DFT results

* gaseous Hf(iPr)(NMe2)3: PBE0-D3(BJ) electric dipole moment 1.50 D, HOMO energy level -5.83 eV, calculated HOMO-LUMO separation 5.51 eV, E$_{ZPVE}$ 881.4 kJ/mol, S°_298 629 J/(mol K), harmonic ν̃ of the most intense IR band 2971 cm^-1
* sinoite (disilicon dinitride oxide), V$_\text{N}$ center, charge +2, spin 1/2, about C1 symmetry, nucleus: Si with 1 O at 1.67 Å and 3 N at 1.71 to 1.72 Å, 5.17 Å from the atom with the most spin: HSE06 (remark: this charge is never the stable one; the isotropic part lacks core polarization) smallest-magnitude principal value of the ²⁹Si hyperfine tensor -8.60 MHz, ²⁹Si hyperfine parameter A$_2$ (principal values ordered by magnitude) -8.62 MHz, largest-magnitude principal value of the ²⁹Si hyperfine tensor -12.3 MHz